formula & symmetry & functional & result \\
\hline
As4 Hf1 Ni1 Pd3 Zr2 & #6 & DFT (r2SCAN) & field gradient Vzz (Hf) -6.61 ×10²¹ V/m²; field gradient's asymmetry (Hf) 0.08; quadrupole coupling size (Hf) 539 MHz; highest NQR line (Hf) 115 MHz; field gradient Vzz (Ni) 3.84 ×10²¹ V/m²; field gradient's asymmetry (Ni) 0.38 \\
Bi2 Ni1 Sr1 & #12 & r2SCAN+rVV10 & field gradient Vzz (Sr) -2.49 ×10²¹ V/m²; field gradient's asymmetry (Sr) 0.02; quadrupole coupling size (Sr) 18.3 MHz; highest NQR line (Sr) 3.06 MHz; field gradient Vzz (Ni) 2.00 ×10²¹ V/m²; field gradient's asymmetry (Ni) 0.12 \\
CrTiSbO6 & P42nm & r2SCAN+U & field gradient Vzz (Cr) 0.92 ×10²¹ V/m²; field gradient's asymmetry (Cr) 0.43; quadrupole coupling size (Cr) 3.34 MHz; highest NQR line (Cr) 1.72 MHz; field gradient Vzz (Ti) -2.12 ×10²¹ V/m²; field gradient's asymmetry (Ti) 1 \\
F4 H2 K1 & #2 & r2SCAN+rVV10 & field gradient Vzz (K) -0.51 ×10²¹ V/m²; field gradient's asymmetry (K) 0.55; quadrupole coupling size (K) 0.750 MHz; highest NQR line (K) 0.394 MHz \\
Be1 K1 Te3 V1 & #11 & r2SCAN+rVV10 & field gradient Vzz (K) -0.51 ×10²¹ V/m²; field gradient's asymmetry (K) 0.85; quadrupole coupling size (K) 0.746 MHz; highest NQR line (K) 0.416 MHz; field gradient Vzz (Be) -0.168 ×10²¹ V/m²; field gradient's asymmetry (Be) 0.02 \\
Ir2 Ni1 Ta1 & #123 & DFT (r2SCAN) & field gradient Vzz (Ta) -7.46 ×10²¹ V/m²; field gradient's asymmetry (Ta) 0.00; quadrupole coupling size (Ta) 572 MHz; highest NQR line (Ta) 123 MHz; field gradient Vzz (Ni) 0.09 ×10²¹ V/m²; field gradient's asymmetry (Ni) 0.00 \\
H6 Pd1 Rh1 Sr2 & #139 & DFT (r2SCAN) & field gradient Vzz (Sr) -0.50 ×10²¹ V/m²; field gradient's asymmetry (Sr) 0.00; quadrupole coupling size (Sr) 3.70 MHz; highest NQR line (Sr) 0.617 MHz; field gradient Vzz (Pd) 2.59 ×10²¹ V/m²; field gradient's asymmetry (Pd) 0.00 \\
BaW6O18 & P6mm & r2SCAN+U & field gradient Vzz (Ba) 9.01 ×10²¹ V/m²; field gradient's asymmetry (Ba) 0.00; quadrupole coupling size (Ba) 51.4 MHz; highest NQR line (Ba) 25.7 MHz \\
Al3 C8 V12 & #193 & DFT (r2SCAN) & field gradient Vzz (Al) -3.45 ×10²¹ V/m²; field gradient's asymmetry (Al) 0.02; quadrupole coupling size (Al) 12.2 MHz; highest NQR line (Al) 3.67 MHz \\
Ba2CoTiO6 & C2/m & r2SCAN+U & field gradient Vzz (Ti) -1.27 ×10²¹ V/m²; field gradient's asymmetry (Ti) 0.86; quadrupole coupling size (Ti) 7.58 MHz; highest NQR line (Ti) 1.50 MHz \\
Tl2Pb2Te3 & C2/m & r2SCAN+rVV10 & field gradient Vzz (Tl) -5.47 ×10²¹ V/m²; field gradient's asymmetry (Tl) 0.31; field gradient Vzz (Pb) -19.1 ×10²¹ V/m²; field gradient's asymmetry (Pb) 0.03 \\
Ga2 Mg1 Rh4 Y1 & #123 & DFT (r2SCAN) & field gradient Vzz (Rh) -1.96 ×10²¹ V/m²; field gradient's asymmetry (Rh) 0.01 \\
BaYCo4O7 & Cmc21 & r2SCAN+U & field gradient Vzz (Ba) -12.4 ×10²¹ V/m²; field gradient's asymmetry (Ba) 0.59; quadrupole coupling size (Ba) 71.0 MHz; highest NQR line (Ba) 37.5 MHz; field gradient Vzz (Y) 1.86 ×10²¹ V/m²; field gradient's asymmetry (Y) 0.14 \\
Ca3 Ga2 Sn2 & #71 & DFT (r2SCAN) & field gradient Vzz (Ga) -3.85 ×10²¹ V/m²; field gradient's asymmetry (Ga) 0.17; quadrupole coupling size (Ga) 15.9 MHz; highest NQR line (Ga) 8.00 MHz; field gradient Vzz (Sn) -7.70 ×10²¹ V/m²; field gradient's asymmetry (Sn) 0.58 \\
Cu2 P1 Sn1 & #59 & DFT (r2SCAN) & field gradient Vzz (P) -2.09 ×10²¹ V/m²; field gradient's asymmetry (P) 0.02 \\
As1 Ba1 Ge1 Pd2 & #139 & DFT (r2SCAN) & field gradient Vzz (Ba) -0.01 ×10²¹ V/m²; field gradient Vzz (Ge) -10.1 ×10²¹ V/m²; field gradient's asymmetry (Ge) 0.00; quadrupole coupling size (Ge) 47.9 MHz; highest NQR line (Ge) 7.98 MHz; field gradient Vzz (As) 11.5 ×10²¹ V/m² \\